DFT results

scalar-relativistic r2SCAN predicts that an isolated pair of neutral Na and Mg atoms (lowest electronic state found, classical scattering by the repulsive part of the potential, by centre-of-mass energy) (remark: not checked against measurements) has a σ$_{m}$ at 100 eV of 2.31 Å², a σ$_{m}$ at 300 eV of 1.26 Å², a σ$_{m}$ at 1000 eV of 0.498 Å² and a σ$_{m}$ at 3000 eV of 0.199 Å².
scalar-relativistic CCSD(T) predicts that the Mo–Os pair (neutral atoms, isolated) (collision treated classically, repulsive wall only, lowest state found, as a function of relative translational energy) (remark: not checked against measurements; less sure, as one determinant describes the pair poorly) has a σ$_{m}$ at 100 eV of 4.73 Å², a σ$_{m}$ at 300 eV of 3.24 Å², a σ$_{m}$ at 1000 eV of 1.95 Å² and a σ$_{m}$ at 3000 eV of 1.09 Å².
scalar-relativistic MP2 predicts that the Al–Mo pair (neutral atoms, isolated) (collision treated classically, repulsive wall only, lowest state found, as a function of relative translational energy) (remark: not checked against measurements) has a σ$_{m}$ at 100 eV of 3.72 Å².
scalar-relativistic CCSD(T) predicts that an isolated pair of neutral K and Pb atoms (lowest electronic state found, classical scattering by the repulsive part of the potential, by centre-of-mass energy) (remark: not checked against measurements) has a σ$_{m}$ at 100 eV of 5.06 Å², a σ$_{m}$ at 300 eV of 3.01 Å² and a σ$_{m}$ at 1000 eV of 1.60 Å².
scalar-relativistic ωB97M-V gives the He–Lu pair (neutral atoms, isolated) (collision treated classically, repulsive wall only, lowest state found, as a function of relative translational energy) (remark: not checked against measurements) a σ$_{m}$ at 100 eV of 1.72 Å², a σ$_{m}$ at 300 eV of 0.881 Å², a σ$_{m}$ at 1000 eV of 0.377 Å² and a σ$_{m}$ at 3000 eV of 0.153 Å².
scalar-relativistic ωB97M-V predicts that the Be–Ta pair (neutral atoms, isolated) (collision treated classically, repulsive wall only, lowest state found, as a function of relative translational energy) (remark: not checked against measurements) has a σ$_{m}$ at 100 eV of 2.35 Å², a σ$_{m}$ at 300 eV of 1.32 Å², a σ$_{m}$ at 1000 eV of 0.616 Å² and a σ$_{m}$ at 3000 eV of 0.271 Å².
scalar-relativistic PBE0 predicts that an isolated pair of neutral Tc and Te atoms (lowest electronic state found, classical scattering by the repulsive part of the potential, by centre-of-mass energy) (remark: not checked against measurements) has a σ$_{m}$ at 100 eV of 5.46 Å², a σ$_{m}$ at 300 eV of 3.49 Å², a σ$_{m}$ at 1000 eV of 1.92 Å² and a σ$_{m}$ at 3000 eV of 1.05 Å².
scalar-relativistic CCSD(T) gives an isolated pair of neutral Cu and Xe atoms (lowest electronic state found, classical scattering by the repulsive part of the potential, by centre-of-mass energy) (remark: not checked against measurements) a σ$_{m}$ at 100 eV of 4.42 Å².
scalar-relativistic r2SCAN predicts that the Na–Zr pair (neutral atoms, isolated) (collision treated classically, repulsive wall only, lowest state found, as a function of relative translational energy) (remark: not checked against measurements) has a σ$_{m}$ at 100 eV of 3.46 Å², a σ$_{m}$ at 300 eV of 1.90 Å², a σ$_{m}$ at 1000 eV of 0.946 Å² and a σ$_{m}$ at 3000 eV of 0.435 Å².
scalar-relativistic MP2 predicts that the Nb–Pt pair (neutral atoms, isolated) (collision treated classically, repulsive wall only, lowest state found, as a function of relative translational energy) (remark: not checked against measurements; far from CCSD(T), as second order isn't enough) has a σ$_{m}$ at 100 eV of 4.91 Å², a σ$_{m}$ at 300 eV of 3.33 Å² and a σ$_{m}$ at 1000 eV of 1.98 Å².
scalar-relativistic PBE0 gives the Se–Ba pair (neutral atoms, isolated) (collision treated classically, repulsive wall only, lowest state found, as a function of relative translational energy) (remark: not checked against measurements) a σ$_{m}$ at 100 eV of 5.46 Å², a σ$_{m}$ at 300 eV of 3.34 Å², a σ$_{m}$ at 1000 eV of 1.80 Å² and a σ$_{m}$ at 3000 eV of 0.941 Å².
scalar-relativistic LDA gives an isolated pair of neutral F and Cs atoms (lowest electronic state found, classical scattering by the repulsive part of the potential, by centre-of-mass energy) (remark: not checked against measurements) a σ$_{m}$ at 100 eV of 3.24 Å², a σ$_{m}$ at 300 eV of 2.02 Å², a σ$_{m}$ at 1000 eV of 0.994 Å² and a σ$_{m}$ at 3000 eV of 0.461 Å².
scalar-relativistic ωB97M-V gives the O–Ga pair (neutral atoms, isolated) (collision treated classically, repulsive wall only, lowest state found, as a function of relative translational energy) (remark: not checked against measurements) a σ$_{m}$ at 100 eV of 2.35 Å², a σ$_{m}$ at 300 eV of 1.34 Å², a σ$_{m}$ at 1000 eV of 0.636 Å² and a σ$_{m}$ at 3000 eV of 0.288 Å².
scalar-relativistic CCSD(T) predicts that an isolated pair of neutral F and La atoms (lowest electronic state found, classical scattering by the repulsive part of the potential, by centre-of-mass energy) (remark: not checked against measurements) has a σ$_{m}$ at 100 eV of 3.13 Å², a σ$_{m}$ at 300 eV of 1.99 Å² and a σ$_{m}$ at 1000 eV of 0.999 Å².
scalar-relativistic LDA gives the Ge–Kr pair (neutral atoms, isolated) (collision treated classically, repulsive wall only, lowest state found, as a function of relative translational energy) (remark: not checked against measurements) a σ$_{m}$ at 100 eV of 4.27 Å², a σ$_{m}$ at 300 eV of 2.56 Å², a σ$_{m}$ at 1000 eV of 1.40 Å² and a σ$_{m}$ at 3000 eV of 0.734 Å².
scalar-relativistic r2SCAN gives the Ti–Bi pair (neutral atoms, isolated) (collision treated classically, repulsive wall only, lowest state found, as a function of relative translational energy) (remark: not checked against measurements) a σ$_{m}$ at 100 eV of 5.07 Å², a σ$_{m}$ at 300 eV of 3.10 Å², a σ$_{m}$ at 1000 eV of 1.65 Å² and a σ$_{m}$ at 3000 eV of 0.877 Å².